- Hf4Fe4Ge7 (I4/mmm): r²SCAN total magnetic moment per atom 0.00 μB/atom
- orthorhombic La3InHf5Se3S10 (Fmm2): r²SCAN total magnetic moment per atom 0.00 μB/atom
- tetragonal Cd2GeTe4 (I-4): r2SCAN+rVV10 total magnetic moment per atom 0.00 μB/atom
- hexagonal titanium indium boride Ti7In2B12 (P-6m2): r²SCAN total magnetic moment per atom 0.00 μB/atom
- trigonal thallium mercury niobium oxide TlHg2Nb3O10 (P3m1): r²SCAN total magnetic moment per atom 0.00 μB/atom
- tetragonal manganese titanium nitride Mn3Ti2N5 (I4/mmm): r²SCAN total magnetic moment per atom 0.00 μB/atom
- HP2O3 (P1): r²SCAN total magnetic moment per atom 0.00 μB/atom
- orthorhombic Hf-Pb-Bi compound HfPbBi (Fddd): r²SCAN total magnetic moment per atom 0.00 μB/atom
- cubic NbCu3Po4 (P-43m): r2SCANh total magnetic moment per atom 0.00 μB/atom
- trigonal CsYAl2Sb2Te2 (P-3m1): r2SCAN+rVV10 total magnetic moment per atom 0.00 μB/atom
- TaW8 (I4/mmm): r²SCAN total magnetic moment per atom 0.00 μB/atom
- hexagonal GaN (gallium mononitride) (P6cc): HSE total magnetic moment per atom 0.00 μB/atom
- RbBaHfTaO6 (Cmcm): r²SCAN total magnetic moment per atom 0.00 μB/atom
- Er5Pd2Cu (I4/mcm): r²SCAN (remark: 4f moments left out) total magnetic moment per atom 0.00 μB/atom
- orthorhombic Cs2GeSb2 (Ibam): r2SCAN+rVV10 total magnetic moment per atom 0.00 μB/atom
- cubic Y2NH3 (Pn-3m): r²SCAN total magnetic moment per atom 0.00 μB/atom